DFT results

scattering in proportion to the density of states in r2SCAN with spin-orbit coupling run on HfNiGe (space group No. 62), temperature: 300 finished: thermopower of the undoped material at 300 K with DOS-proportional scattering = 15 μV/K